LDA run on InAlSb2 (P-4m2), at 2 GPa finished: lowest zone-center optical phonon frequency (negative if imaginary) = 43.02 cm-1
MACE-MPA-0 (machine-learned potential) run on Pb₂ZrHfO₆ (P4/mmm) finished: lowest zone-center optical phonon frequency (negative if imaginary) = -119.3 cm-1
MACE-MPA-0 (machine-learned potential) run on YAlIn2N4 (Pmm2) finished: lowest zone-center optical phonon frequency (negative if imaginary) = -327.8 cm-1
PET-OMAD-S (machine-learned potential) run on CsKMgTe₂ (P4̄m2) finished: lowest zone-center optical phonon frequency (negative if imaginary) = 53.14 cm-1
PET-OMat-S (machine-learned potential) run on Mn3Fe3Ni4 (P4/mmm) finished: lowest zone-center optical phonon frequency (negative if imaginary) = 69.74 cm-1
SevenNet-l3i5 (machine-learned potential) run on Ta₃Co₃Ge₂Si (P6̄) finished: lowest zone-center optical phonon frequency (negative if imaginary) = 73.31 cm-1
LDA run on CuPt-ordered InGaSb2 (R3m), +1% biaxial strain in the (0001) plane finished: lowest zone-center optical phonon frequency (negative if imaginary) = 35.56 cm-1
PET-OMAD-S (machine-learned potential) run on BaBC₇ (Amm2) finished: lowest zone-center optical phonon frequency (negative if imaginary) = 120.9 cm-1
r2SCAN run on Y₂ScInN₄ (Cm), -1% (001) biaxial strain finished: lowest zone-center optical phonon frequency (negative if imaginary) = 117.6 cm-1, mean high-frequency relative permittivity = 8.200, directionally averaged long-wavelength refractive index = 2.864
PBEsol+D3(BJ) run on ZB indium arsenide, -1.2% (111) biaxial strain finished: lowest zone-center optical phonon frequency (negative if imaginary) = 224.7 cm-1
PET-OMat-S (machine-learned potential) run on Ba₂Pd₄PAs₃ (P4mm) finished: lowest zone-center optical phonon frequency (negative if imaginary) = 39.33 cm-1
LDA run on L10 NiCu (P4/mmm) finished: lowest zone-center optical phonon frequency (negative if imaginary) = 205.3 cm-1
PET-OMat-S (machine-learned potential) run on Ge₆SSe₂Te₃ (C2/m) finished: lowest zone-center optical phonon frequency (negative if imaginary) = -110.3 cm-1
PBE run on zinc-blende SiGe, +0.8% (110) biaxial strain finished: lowest zone-center optical phonon frequency (negative if imaginary) = 390.3 cm-1
PBE run on Al₄P₂AsSb (Cm) finished: lowest zone-center optical phonon frequency (negative if imaginary) = 64.27 cm-1
EAM (force field) run on PtPdAu6 (P4/mmm) finished: lowest zone-center optical phonon frequency (negative if imaginary) = 58.53 cm-1
PET-OMat-S (machine-learned potential) run on AuIn₃ (C2/m) (remark: doubtful) finished: lowest zone-center optical phonon frequency (negative if imaginary) = 36.45 cm-1
PBEsol run on BaHg₂P₂ (P3̄m1) finished: lowest zone-center optical phonon frequency (negative if imaginary) = 43.30 cm-1
MACE-MPA-0 (machine-learned potential) run on NaLaTi₂Se₆ (Amm2) finished: lowest zone-center optical phonon frequency (negative if imaginary) = -54.69 cm-1
PBE+D3 run on sulphotsumoite (Bi₃Te₂S) finished: lowest zone-center optical phonon frequency (negative if imaginary) = 16.69 cm-1
MACE-MPA-0 (machine-learned potential) run on SrBaHfSnO6 (P4/mmm) finished: lowest zone-center optical phonon frequency (negative if imaginary) = 40.38 cm-1
PET-MAD-S 1.6 (machine-learned potential) run on Al7As2Sb5 (R3m) finished: lowest zone-center optical phonon frequency (negative if imaginary) = 31.64 cm-1
PBEsol run on FePt₂Pd (Pmmm) finished: lowest zone-center optical phonon frequency (negative if imaginary) = 81.68 cm-1
PBEsol run on PZT 50/50 (Pb₂ZrTiO₆) (P4mm), +2.4% biaxial strain parallel to (001), zero out-of-plane strain finished: lowest zone-center optical phonon frequency (negative if imaginary) = -136.3 cm-1